Simulation summary

Q: What does DFT-PBE give for Sc<sub>3</sub>In<sub>2</sub>N<sub>5</sub> in I4/mmm (+2.25% [001] uniaxial strain)?
A: The harmonic average of the effective mass of holes over crystal directions is 0.524 m₀, the energy relative to the unstrained structure is 3.831 meV atom⁻¹ and the uniaxial stress (tension positive) is 4.469 GPa.

Q: What does DFT-PBE give for GaPSe<sub>4</sub> in I-4?
A: The harmonic average of the effective mass of holes over crystal directions is 0.745 m₀.

Task: estimate the DFT-PBEsol result for cubic CdF<sub>2</sub> (pressure: 8 GPa).
Answer: harmonic average of the effective mass of holes over crystal directions 2.820 m₀

Task: estimate the DFT-PBE result for Al<sub>2</sub>ScInN<sub>4</sub> in I-4m2 (remark: doubtful).
Answer: harmonic average of the effective mass of holes over crystal directions 0.611 m₀

Task: estimate the DFT (r2SCAN) result for In3AlN4 in Pm (-1.5% biaxial strain in the (001) plane).
Answer: harmonic average of the effective mass of holes over crystal directions 0.293 m₀, energy relative to the unstrained structure 5.708 meV atom⁻¹ and mean biaxial stress (tension positive) -4.105 GPa

Task: estimate the DFT (LDA) result for B<sub>2</sub>Al<sub>5</sub>As<sub>5</sub>Sb<sub>2</sub> in R3m.
Answer: harmonic average of the effective mass of holes over crystal directions 0.295 m₀

Task: estimate the DFT-PBEsol result for LiNbO3-type LiTaO<sub>3</sub> (-0.5% [11-20] uniaxial strain) (remark: doubtful).
Answer: harmonic average of the effective mass of holes over crystal directions 2.109 m₀

Task: estimate the DFT-PBE result for MgPbSSe in R3m.
Answer: harmonic average of the effective mass of holes over crystal directions 0.297 m₀

Q: What does DFT (r2SCAN) give for HfSiO<sub>4</sub> in R-3m?
A: The harmonic average of the effective mass of holes over crystal directions is 0.944 m₀.

Task: estimate the DFT-PBE result for CaHfTa<sub>2</sub>O<sub>8</sub> in P2 (-2.4% [001] uniaxial strain) (remark: doubtful).
Answer: harmonic average of the effective mass of holes over crystal directions 2.443 m₀

Q: What does PW91 give for an atomically thin sheet of TiS<sub>2</sub> (constrained to the SnS<sub>2</sub> lattice) (remark: doubtful)?
A: The harmonic average of the effective mass of holes over crystal directions is 0.189 m₀.

Q: What does revPBE give for MgZnSe<sub>2</sub> in P3m1?
A: The harmonic average of the effective mass of holes over crystal directions is 0.363 m₀.